Within PBEsol, Fe<sub>2</sub>RbAs<sub>2</sub> (I4/mmm, no. 139) is found to have a magnetic moment of 0.29 μB/atom.
Within PBEsol, VZr<sub>2</sub>Se<sub>3</sub>Te<sub>3</sub> (P3m1, no. 156) is found to have a magnetic moment of 0.13 μB/atom.
MnSr<sub>2</sub>O<sub>2</sub>Cl<sub>2</sub> (I4/mmm, no. 139) (under uniaxial strain of -0.8% in the [001] direction) was studied in LDA, where its magnetic moment equals 0.62 μB/atom.
Within r2SCAN+rVV10, FeBiB<sub>2</sub>O<sub>6</sub> (R-3, no. 148) (keeping the YFeB<sub>2</sub>O<sub>6</sub> lattice) is found to have a magnetic moment of 0.50 μB/atom.
WCrSr<sub>2</sub>O<sub>6</sub> double perovskite (I4/m, no. 87) was studied in r2SCAN, where its magnetic moment equals 0.20 μB/atom.
VZnSe2 (P-4m2) was studied in MS-B86bl, where its magnetic moment equals 0.00 μB/atom.
TiRhCo4 (F-43m) was studied in PBEsol, where its magnetic moment equals 1.02 μB/atom.
Within rVV10, FeC<sub>2</sub>N<sub>2</sub>Se<sub>2</sub> (C2/m, no. 12) (remark: not the ground state) is found to have a magnetic moment of 0.57 μB/atom.